Calculated properties

| crystal | symmetry | system | theory | remark | formation enthalpy [eV] |
|---|---|---|---|---|---|
| Ga2NAs | Cm, monoclinic | neutral Ga monovacancy (V(Ga)) (next to 2 N), 32-atom cell, from the pure elements | PET-OMAD-S (machine-learned potential) | - | 1.5 |
| GaAlPAs | P3m1 | neutral As-on-Al antisite, 36-atom cell, from the pure elements | SevenNet-l3i5 (machine-learned potential) | - | 1.8 |
| Na3HgF6 | R3, rhombohedral | neutral Cu interstitial (Cu(i)), 30-atom cell, from the pure elements | r2SCAN+D4 | - | -5.5 |
| Cu2HgSnSe3Te | Cm | neutral Sn vacancy, 32-atom cell, from the pure elements | OFR2 | doubtful: it includes the strain energy of another functional's geometry | 2.4 |
| Sc2Ni12P7 | P-6, hexagonal | neutral Sc monovacancy (V(Sc)) (18-fold site), 42-atom cell, from the pure elements | r2SCAN+rVV10 | - | 3.9 |
| Zr2Pt3NiSi4 | P-4m2, tetragonal | neutral Si monovacancy (V(Si)) (site 2 of 3), 40-atom cell, from the pure elements | HSE | doubtful: it includes the strain energy of another functional's geometry | 2.2 |
| Fe2Pt3Ni3 | Pmmm, orthorhombic | neutral H interstitial (H(i)), 32-atom cell, from the pure elements | GGA-PBEsol | - | 0.3 |
| TiRhCo4 | F-43m, cubic | neutral Co monovacancy (V(Co)), 24-atom cell, from the pure elements | r²SCAN | doubtful | 1.4 |